Computed values

hexagonal Sr3Mg6Sn2Si3(11-23) (space group P6_3/m) / DFT (r2SCAN) / surface formation energy 0.8 J/m²
cubic Sr6Sn2NF(111) (space group Fm-3m) / DFT (r2SCAN) / surface formation energy 0.6 J/m²
scheelite-type LuVO4(114) (space group I4_1/a) / DFT (r2SCAN) / surface formation energy 1.0 J/m²
luberoite (Pt5Se4), (10-2) surface / DFT (r2SCAN) / surface formation energy 0.7 J/m²
Fe5OsBe4Si6 (space group P4/mmm), (101) surface, no spin / DFT-PBEsol / surface formation energy 2.5 J/m²
orthorhombic Nb6IrSi(001) (space group Pmna) / DFT (r2SCAN) / surface formation energy 2.6 J/m²
rhombohedral CuBS2(0001) (space group R3c) / DFT (r2SCAN) / surface formation energy 0.1 J/m²
hexagonal MnSe(11-24) (space group P6_3/mmc) / DFT (r2SCAN) (remark: perhaps lowered by a distortion) / surface formation energy 0.7 J/m²
monoclinic LiZn5Sn5VN12(021) (space group Pc) / DFT (r2SCAN) (remark: may be polar) / surface formation energy 1.6 J/m²
tetragonal ordered Cd0.5Zn0.5SiAs2(110) (space group I-4) / DFT (r2SCAN) / surface formation energy 0.7 J/m²
monoclinic P2O5(110) (space group C2/c) / DFT-PBEsol / surface formation energy 0.6 J/m²
tetragonal GaSnSbO6(110) (space group P4_2nm) / DFT (r2SCAN) / surface formation energy 1.3 J/m²
monoclinic CaMnAlF7(101) (space group P2/m) / r²SCAN+U / surface formation energy 0.6 J/m²
monoclinic Ta4Nb2C5(10-1) (space group C2/m) / DFT (r2SCAN) / surface formation energy 2.0 J/m²
hexagonal RbAg3Au2(10-10) (space group P6/mmm) / DFT (r2SCAN) / surface formation energy 0.7 J/m²
tetragonal Cu2HgTiSe4(001) (space group I-42m) / DFT (r2SCAN) / surface formation energy 0.2 J/m²
monoclinic Li2TiSe3(10-1) (space group C2/m) / r²SCAN+rVV10 / surface formation energy 0.5 J/m²
tetragonal NdAg2Ge2(112) (space group I4/mmm) / DFT (r2SCAN) / surface formation energy 1.0 J/m²
orthorhombic Cs2WO4(010) (space group Pnma) / DFT (r2SCAN) / surface formation energy 0.2 J/m²
orthorhombic ReMn2B(130) (space group Cmcm) / DFT (r2SCAN) / surface formation energy 2.9 J/m²
orthorhombic TiGe3O8(011) (space group Immm) / DFT (r2SCAN) / surface formation energy 1.1 J/m²
Cs3Hf3Ge3SbO16 (space group R3m), (02-21) surface / DFT (r2SCAN) / surface formation energy 0.8 J/m²
SrZn2Sb2 (space group P4/nmm), (101) surface / r²SCAN+rVV10 / surface formation energy 0.6 J/m²
cubic ErZr3Ru4(110) (space group Im-3m) / r²SCAN+U / surface formation energy 2.3 J/m²
trigonal ordered AgIn0.5Al0.5O2(10-10) (space group P-3m1) / DFT (r2SCAN) / surface formation energy 0.6 J/m²
hexagonal CaAl3(0001) (space group P6_3/mmc) / DFT (r2SCAN) / surface formation energy 0.9 J/m²
cubic TaZn3(111) (space group Pm-3m) / DFT (r2SCAN) / surface formation energy 2.2 J/m²
tetragonal HfTaAl6(101) (space group P4/mmm) / DFT (r2SCAN) / surface formation energy 1.9 J/m²
K2Ge2O3 (space group I213), (210) surface / DFT (r2SCAN) / surface formation energy 0.6 J/m²
triclinic NbSbF10(111) (space group P-1) / r²SCAN+rVV10 / surface formation energy 0.1 J/m²
tetragonal FeF4(111) (space group I4_1md) / DFT (r2SCAN) (remark: may be polar) / surface formation energy 0.2 J/m²
Tb4Ga2O9 (space group P21/c), (101) surface / DFT (r2SCAN) / surface formation energy 0.9 J/m²